{"formula": "Cu₂CdSnTe₄", "sg": "I4̄2m", "case": "S incorporated on the Te sublattice, dopant: S, 12.5%", "xc": "r2SCAN", "length of lattice vector a [angstrom]": 6.176, "c-axis lattice parameter [angstrom]": 12.18, "average distance from the dopant site to its 4 nearest neighbors [angstrom]": 2.438, "volume change per atom [%]": -4.048}
{"formula": "MgIn₂Po₄", "sg": "I4̄2m", "case": "(1 0 1) facet, 11.4 Å thick layer", "xc": "HISS", "theoretical band gap E_g [eV]": 1.32}
{"formula": "LaZnSi", "sg": "P6₃/mmc", "case": "(112̄0) facet, 8.3 Å thick layer", "xc": "r2SCAN", "mean NN distance [angstrom]": 2.643, "distance between the top and bottom atomic planes of the slab [angstrom]": 6.250, "minimum nearest-neighbour distance [angstrom]": 2.373}
{"formula": "Ag2In3", "sg": "C2/m", "case": "(100) surface, 13.5 Å film", "xc": "HSE06", "remark": "doubtful: it includes the strain energy of another functional's geometry", "E_surf [J m-2]": 0.41}
{"formula": "CoPt₂Ni", "sg": "Pmm2", "case": "neutral Pt-site vacancy (next to 4 Co, 2 Ni and 6 Pt), 32-atom host supercell, chemical potentials taken from the elemental phases", "xc": "PBEsol", "energy of formation [eV]": 1.89}
{"formula": "Ni6In2N", "sg": "Fm-3m", "case": "(111) surface, 17.3 Å film", "xc": "N12", "workfunction [eV]": 4.47}
{"formula": "Fe₈Al₂Si", "sg": "C2/m", "case": "(1 0 0) facet, 15.0 Å thick layer", "xc": "PBEsol", "electronic density of states near the Fermi level (within about 0.2 eV) [states/eV per atom]": 1.059, "degree of spin polarisation around E_F [%]": 1.12, "largest local spin magnetic moment μ_spin [Bohr magnetons]": 2.567}
{"formula": "BaMgBi₂", "sg": "P4/nmm", "case": "(1 0 0) facet, 4.7 Å thick layer", "xc": "HSE06", "theoretical minimum vertical band gap [eV]": 0.708}